Calculations on PtTe (P4/nmm) with r2SCAN+rVV10 yield an energy above the lowest-energy combination of other phases of 235 meV atom⁻¹ and a Fermi-level density of states of 0.56 per eV per atom. Calculations on the (021) surface of strontium copper oxide SrCu₂O₄ (Cmmm) with the study of adsorption in HSE06 (starting from r2SCAN's structures) yield an adsorption energy E_ads of OH calculated with the HSE06 hybrid functional of 1.99 eV.